Simulation summary

Crystal, System, Theory, Remark, Initial-state In 1s core-level binding energy shift relative to the In average in the defect-free film [eV], "In 1s binding energy shift in the initial-state approximation, relative to the same atom without the defect [eV]"
"amorphous multicomponent oxide with In, Ga and Zn cations in a mole ratio of 4:1:1", "In atom (bonded to 6 O; to 5 O without the defect; 3.50 Å from the defect) at an O vacancy holding one H (charge +1; as H on metal; the missing O was bonded to 4 In; nearest metals In at 2.0 Å, In at 2.1 Å, In at 2.2 Å, In at 2.8 Å and In at 3.7 Å)", DFT (r2SCAN), "not checked against measurements; a learned potential made the glass; without the cell's charged background, about 0.2 eV higher per unit of positive charge; with the core hole its sign may differ", 0.11, 0.39
amorphous indium gallium oxide with an atomic In:Ga ratio of 1:2, "In atom (bonded to 5 O; 3.94 Å from the defect) at an O vacancy (charge 0; the missing O was bonded to 4 Ga; nearest metals Ga at 1.8 Å, Ga at 2.1 Å, Ga at 2.3 Å, Ga at 2.3 Å and Ga at 3.2 Å)", DFT (r2SCAN), not checked against measurements; a learned potential made the glass; with the core hole its sign may differ, -0.19, -0.15
amorphous InGaZnO4 (cooled at 270 K/ps), "In atom (bonded to 5 O; 3.07 Å from the defect) at an O vacancy holding two H (charge +2; as one H on metal and a hydroxyl; the missing O was bonded to 1 In, 1 Ga and 2 Zn; nearest metals Ga at 1.8 Å, Zn at 2.1 Å, In at 2.3 Å, Zn at 2.5 Å and Zn at 3.3 Å)", DFT (r2SCAN), "not checked against measurements; a learned potential made the glass; without the cell's charged background, about 0.2 eV higher per unit of positive charge; with the core hole its sign may differ", -0.01, 0.01
"amorphous multicomponent oxide with In, Ga and Zn cations in a mole ratio of 3:1:1", "In atom (bonded to 6 O; 2.61 Å from the defect) at interstitial H (charge -1; as a hydroxyl; nearest metals In at 2.5 Å, In at 2.6 Å, In at 2.7 Å, Zn at 2.8 Å and In at 2.8 Å)", DFT (r2SCAN), "not checked against measurements; a learned potential made the glass; metals trap two of the electrons, and in HSE06 such forms are almost never as stable as charge +1; includes a lasting rearrangement of the glass; without the cell's charged background, about 0.2 eV higher per unit of positive charge; with the core hole its sign may differ", -0.20, 0.22
amorphous indium gallium oxide with an atomic In:Ga ratio of 3:1, "In atom (bonded to 6 O; 2.56 Å from the defect) at interstitial H (charge +1; as a hydroxyl; nearest metals Ga at 2.3 Å, In at 2.6 Å, In at 2.8 Å, In at 3.0 Å and In at 3.0 Å)", DFT (r2SCAN), "not checked against measurements; a learned potential made the glass; without the cell's charged background, about 0.2 eV higher per unit of positive charge; with the core hole its sign may differ", 0.03, 0.08
"amorphous multicomponent oxide with In, Ga and Zn cations in a mole ratio of 5:1:6", "In atom (bonded to 5 O and 1 H; to 5 O without the defect; 2.18 Å from the defect) at interstitial H (charge -1; as H on metal; nearest metals In at 1.9 Å, In at 2.0 Å, In at 2.2 Å, Zn at 2.9 Å and In at 3.5 Å)", DFT (r2SCAN), "not checked against measurements; a learned potential made the glass; usually not the lowest form at this charge; includes a lasting rearrangement of the glass; without the cell's charged background, about 0.2 eV higher per unit of positive charge; with the core hole its sign may differ", 0.34, 0.44
amorphous In-Ga-Zn oxide (In:Ga:Zn = 2:1:2), "In atom (bonded to 5 O; 3.82 Å from the defect) at interstitial H (charge -1; as a hydroxyl; nearest metals Zn at 2.4 Å, Ga at 2.5 Å, Ga at 2.6 Å, In at 2.8 Å and Ga at 2.8 Å)", DFT (r2SCAN), "not checked against measurements; a learned potential made the glass; the structure isn't a minimum in HSE06; it may ionize in a larger cell; metals trap two of the electrons, and in HSE06 such forms are almost never as stable as charge +1; includes a lasting rearrangement of the glass; without the cell's charged background, about 0.2 eV higher per unit of positive charge; with the core hole its sign may differ", -0.13, 0.19
amorphous In-Ga-Zn oxide (In:Ga:Zn = 10:1:1), "In atom (bonded to 5 O; 3.61 Å from the defect) at an O vacancy holding one H (charge +1; as H on metal; the missing O was bonded to 3 In; nearest metals In at 1.8 Å, In at 2.2 Å, In at 2.3 Å, In at 3.2 Å and In at 3.6 Å)", DFT (r2SCAN), "not checked against measurements; a learned potential made the glass; without the cell's charged background, about 0.2 eV higher per unit of positive charge; with the core hole its sign may differ", 0.25, 0.17